crystal; space group; case; theory; remark; result
an O vacancy holding two H in amorphous InGaZnO4 of low density (4.75 g/cm³); -; mean over sites; DD-PBE0 + transition-state theory with r2SCAN prefactors; "a learned potential made the glass; not checked against measurements; a larger cell would probably lower r2SCAN's barrier at some sites"; "log10 k, k in s⁻¹, for the lowest-barrier conversion of two H on metals into one H on metal and one hydroxyl, charge state 0, 100 °C -6.7; log10 k, k in s⁻¹, for the lowest-barrier conversion of two H on metals into one H on metal and one hydroxyl, charge state 0, 250 °C -1.0; log10 k, k in s⁻¹, for the lowest-barrier conversion of two H on metals into one H on metal and one hydroxyl, charge state 0, 400 °C 2.2"
amorphous Ga-Zn-O with Ga:Zn = 2:1; -; O atom (of those within 4 Å) whose 1s level changes most at an O vacancy (charge 0); HSE06 ΔSCF on r2SCAN geometries; "not checked against measurements; a learned potential made the glass; some sites include a lasting rearrangement of the glass"; ΔEB(O 1s) averaged over the 3 sites with a first coordination shell of 1 Ga and 3 Zn, measured from the mean O value in the film without defects 0.08 eV
alpha-quartz silica; -; zirconium-fluorine pair (ZrSi–FO), charge 0, spin 1/2, about C1 symmetry, nucleus: Si with 4 O at 1.61 to 1.62 Å, 4.83 Å from the atom with the most spin; PBEsol on HSE06 geometries; this charge is never the stable one; Voronoi atomic spin population ρ 0.011 electrons
Pd substituting for one Sc atom at a depth of 4.8 Å in Sc-terminated ScSi(010); -; axes c < a < b; BEEF-vdW on rescaled rev-vdW-DF2 geometries; the same calculation in rev-vdW-DF2 missed its lab check on pure metals; substitutional formation energy E_form (Pd supplied by solid palladium, Sc removed to solid scandium) 1.41 eV
tungsten disilicide (WSi2); I4/mmm; niobium on the silicon site (NbSi), rich limits set by the pure elements or spontaneous vacancies, ignoring other compounds; optB86b-vdW on r2SCAN geometries; "not checked against measurements; may not be converged with the cell's size"; "Nb impurity formation energy in the W-rich limit, referenced to bulk Nb 2.14 eV; Nb impurity formation energy in the Si-rich limit, referenced to bulk Nb 2.60 eV"
GaN(10-10) surface with one NH2 bonded to each topmost Ga atom and one H to each topmost N atom; -; reaction N-H* + AlMe3 → N-AlMe2* + CH4 (first ligand exchange), 0.99 nm² cell; r2SCAN+rVV10; -; "zero-point energy correction to the activation barrier from the adsorbed state -0.13 eV; ZPE contribution to the barrier height measured from the separated reactants -0.06 eV; vibrational zero-point contribution to the adsorption energy ΔE_ads in the pre-reaction complex 0.07 eV; ZPE correction to the reaction energy from separated reactants to separated products -0.03 eV"
clean C54 TiSi2(001) surface; -; F atom (bonded to C, and to Ti of the surface) of intact adsorbed CH3F, coverage 0.64 per nm²; RPBE ΔSCF on r2SCAN+rVV10 geometries; "its lab check passed, but had no case like this; the thin slab distorts; the surface is metastable, as it has a lower form"; F 1s BE (vs. EF, one-point calibration to experiment) 687.59 eV
amorphous Ga-Zn-O with Ga:Zn = 5:1; -; "O atom (bonded to 3 Ga; 3.87 Å from the defect) at an O vacancy (charge +2; the missing O was bonded to 4 Ga; nearest metals Ga at 2.0 Å, Ga at 2.1 Å, Ga at 2.3 Å, Ga at 2.4 Å and Ga at 3.6 Å)"; HSE06 on r2SCAN geometries; "such values missed their lab check; a learned potential made the glass"; NQCC C_Q for ¹⁷O 5.98 MHz